{"formula": "HCl adsorbed on fluorinated anatase TiO2(101), with 5.2 terminal F and 5.2 bridging F per nm²", "case": "coverage 0.86 per nm², intact", "xc": "RPA@PBEsol//r²SCAN+rVV10", "remark": "not checked against measurements", "adsorption energy (negative if bound) [eV]": -0.15}
{"formula": "NiI2 adsorbed on Al/Ni-terminated NiAl(110)", "xc": "rev-vdW-DF2", "remark": "this method missed its lab check", "adsorption energy E_ads (negative = bound) [eV]": -3.59, "formation energy referenced to solid Ni and gas-phase HI and H₂ [eV]": -2.70}
{"formula": "HfCp2Me2 adsorbed on hydroxylated monoclinic HfO2(-111), with 2.3 terminal OH and 2.3 bridging OH per nm²", "case": "molecular adsorption, coverage 0.76 nm⁻²", "xc": "r²SCAN+rVV10", "remark": "not checked against measurements", "adsorption energy (negative if bound) [eV]": -1.22}
{"formula": "(3-aminopropyl)triethoxysilane adsorbed on β-Si3N4(0001) with 6.0 NH2 and 6.0 NH per nm²", "case": "coverage 0.67 per nm², intact", "xc": "HSE06-D3//r²SCAN+rVV10", "remark": "not checked against measurements", "adsorption energy (negative if bound) [eV]": -1.04}
{"formula": "N₂ adsorbate on Mo(321)", "xc": "r²SCAN+rVV10//rev-vdW-DF2", "remark": "the same calculation in rev-vdW-DF2 missed its lab check", "adsorption energy E_ads (negative = bound) [eV]": -2.03, "ΔE_form (ref. NH₃(g) and H₂(g)) [eV]": -0.05}
{"formula": "BCl₃/β-Mo₂N(001) adsorption system, bare surface", "case": "molecular adsorption, coverage 0.69 nm⁻²", "xc": "rev-vdW-DF2", "remark": "the same calculation in r2SCAN+rVV10 missed its lab check; the surface is metastable, as it has a lower form; at best metastable, as a reacted form is lower in r2SCAN+rVV10", "adsorption energy (negative if bound) [eV]": -2.29}
{"formula": "SiH4 adsorbed on fluorinated wurtzite ZnO(10-10), with 11.9 F per nm²", "case": "coverage 0.75 per nm², intact", "xc": "ωB97M-V//r²SCAN+rVV10", "remark": "not checked against measurements; the surface is metastable, as it has a lower form", "adsorption energy (negative if bound) [eV]": -0.33}
{"formula": "MeOH adsorbed on α-cristobalite SiO2(101) with 2.4 OSiMe3 and 2.4 OH per nm²", "case": "molecular adsorption, coverage 0.61 nm⁻²", "xc": "rev-vdW-DF2//r²SCAN+rVV10", "remark": "not checked against measurements; one of several forms of this termination", "adsorption energy (negative if bound) [eV]": -0.71}
{"formula": "Cl* on Si-terminated CoSi₂(111) with O preadsorbed at a coverage of 10.8 nm⁻²", "case": "in-plane cell area 1.12 nm²", "xc": "optB88-vdW//rev-vdW-DF2", "remark": "the same calculation in rev-vdW-DF2 missed its lab check on clean surfaces; the surface itself rearranges; the layer rearranges into a lower form than its reference; the layer has a lower arrangement that the search missed; may include a further rebuilding of the surface", "adsorption energy E_ads (negative = bound) [eV]": -3.86, "ΔE_ads relative to the clean surface (positive = weaker adsorption) [eV]": -0.70}
{"formula": "ZnEt2 adsorbed on bare hexagonal La2O3(0001)", "case": "coverage 0.83 per nm², intact", "xc": "ωB97M-V//r²SCAN+rVV10", "remark": "not checked against measurements", "adsorption energy (negative if bound) [eV]": -1.15}
{"formula": "EtCOOH adsorbed on Si(100)-(2×1), with one OH and one H on each dimer, and every OH on the same side of the row", "case": "molecular adsorption, coverage 0.85 nm⁻²", "xc": "r²SCAN+rVV10", "remark": "not checked against measurements; at best metastable, as a reacted form is lower in r2SCAN+rVV10", "adsorption energy (negative if bound) [eV]": -0.79}
{"formula": "atomic O adsorbed on GaN(10-10), with one F on each top Ga and one H on each top N", "case": "1.01 adsorbates per nm²", "xc": "RPBE-D3//r²SCAN+rVV10", "remark": "not checked against measurements; a bond of the surface opens", "adsorption energy (negative if bound) [eV]": -2.01, "adsorption energy referenced to half a gas-phase O₂ molecule [eV]": 0.89}
{"formula": "SiH₃Cl adsorbate on Ir(111)", "xc": "rev-vdW-DF2", "remark": "this method missed its lab check; some starts fell apart, so it may be short-lived", "adsorption energy E_ads (negative = bound) [eV]": -0.44, "formation energy relative to SiH₄(g), HCl(g) and H₂(g) [eV]": -1.19}
{"formula": "BH3 adsorbed on Rh(111)", "xc": "r²SCAN+rVV10//rev-vdW-DF2", "remark": "the same calculation in rev-vdW-DF2 missed its lab check; the slab's lower magnetic state isn't used", "adsorption energy E_ads (negative = bound) [eV]": -3.05}
{"formula": "B₂H₆ adsorption on Ge(100)-2×1 with a single H on each atom of every dimer", "case": "molecular adsorption, coverage 0.78 nm⁻²", "xc": "rev-vdW-DF2//r²SCAN+rVV10", "remark": "not checked against measurements", "adsorption energy (negative if bound) [eV]": -0.20}
{"formula": "H2O adsorbed on 4H-SiC(0001), with one H on each top Si atom", "case": "coverage 1.02 per nm², intact", "xc": "ωB97M-V//r²SCAN+rVV10", "remark": "not checked against measurements", "adsorption energy (negative if bound) [eV]": -0.10}